Computed values

## isolated HfO2(110) slab of 5 cation layers cleaved from the bulk polar orthorhombic Pmn21 phase, indexed on a 3.4 × 5.1 × 3.8 Å cell, with 2 × (O replaced by NH) on each face per 47 Å² cell
one-shot HSE06 on r²SCAN+rVV10 orbitals and geometries results
remark: not checked against measurements; sensitive to the arrangement of H
ionization energy shift with respect to the bare film (referenced to the bulk band edge, average of both faces): -0.96 eV

## HF + Zn(OH)(OSn(OH)3)(H2O)2 → SnF(OH)3 + Zn(OH)2(H2O)2 in aqueous solution, undissociated molecules at 1 mol/L in pure water, no explicit solvent
DLPNO-CCSD(T)/CBS//B3LYP-D4 plus ωB97M-V/SMD solvation results
remark: checked against only a few measurements; the continuum hydrates HF too weakly
ΔG of reaction (25 °C): -21.7 kJ/mol

## Si [#227], 90° Shockley partials, Burgers vector 1/6⟨112⟩, line along ⟨110⟩, glide plane (111), core structure: glide set, with the single-period reconstruction, dipole array with cores 19 Å apart
r²SCAN results
remark: this method missed its lab check
dislocation core energy difference from the r2SCAN lowest-energy core reconstruction: 0.058 eV/Å

## gas-phase reaction SiBr2(CH3)2 → SiBr(CH2)(CH3) + HBr
PBE0-D3(BJ) results
remark: the same calculation in ωB97M-V missed its lab check on main-group barriers; the saddle lies below the separated products
single-step activation enthalpy at 298 K: 299.3 kJ/mol
ΔS‡ at 298 K and 1 bar for one step: 20 J/(mol K)

## amorphous InGaZnO4 of low density (5.24 g/cm³), In atom (bonded to 5 O at 2.01 to 2.21 Å), defect-free, quenched sample 2
HSE06 on r²SCAN geometries results
remark: such values missed their lab check, which had only other elements; a learned potential made the glass
quadrupole coupling constant C_Q of ¹¹⁵In: -377 MHz

## wurtzite GaN [P63mc], N on Ga's site, net spin 1 μB at charge -1 and 2 μB at charge -2
HISS results
remark: the spin is unsure; such values missed their lab check
Franck-Condon photoionization energy for electron release from charge -2: 2.16 eV
vertical transition energy for radiative hole capture, initial charge state -2: 1.89 eV
vertical absorption energy for exciting a valence band electron to the defect at charge -1: 4.04 eV

## B20 CoSi, antisite Si on the Co sublattice (Si_Co)
r²SCAN results
remark: not checked against measurements
Ω_rel: 5.6 Å3
rate of change of formation energy with (001) in-plane biaxial tensile strain: -106 meV/%
formation energy change per unit tensile strain under [100] uniaxial stress: -38 meV/%

## nitrogen-on-oxygen substitutional defect in amorphous indium-gallium-zinc oxide (In:Ga:Zn molar ratio of 2:2:1), mean over sites
HISS results
remark: a learned potential made the glass; not checked against measurements, and a related check on crystals missed; a single hole may be bound too weakly
effective Hubbard correlation energy U of the defect: 0.52 eV

## zinc-blende Si0.5Ge0.5, vacancy–H defect pair (v_Si–H_i), an ordered alloy, charge -1, C3v symmetry, local vibrational mode: the highest of 2, mainly a stretch of Ge-H
HSE06 at r²SCAN's lattice results
remark: the ground state's spin is unsure; another spin is lower in r2SCAN
harmonic frequency calculated in the 64-atom host supercell with one k-point: 2001 1/cm

## Ru(0001) slab with an ordered (2×2) overlayer of O adatoms in threefold hcp positions (¼ monolayer), intact adsorbed tricarbonyl(1,3-cyclohexadiene)ruthenium, coverage 0.99 per nm²
r²SCAN on r²SCAN+rVV10 geometries results
Φ_(surface+adsorbate): 4.25 eV

## reaction Ni(tmeda)Cl* + Al(CH3)3Cl* → Ni(tmeda)(CH3)Cl* + Al(CH3)2Cl* on Al/Ni-terminated NiAl(110), tmeda: tetramethylethylenediamine
RPBE//rev-vdW-DF2 results
remark: this method puts whole depositions too far uphill; a bond is so stretched that an adsorbate may be little more than its pieces
energy of reaction with all species adsorbed separately: 0.13 eV

## wurtzite-structure Al0.75Sc0.25N with 12.5% of its cation sites occupied by B, stress-free, one quasi-random Al30Sc12B6N48 cell, single domain
GGA-PBEsol results
remark: not checked against measurements
elastic stiffness constant C11: 286 GPa
elastic stiffness constant C12: 140 GPa
elastic stiffness constant C13: 124 GPa
elastic stiffness constant C33: 204 GPa
elastic stiffness constant C44: 100 GPa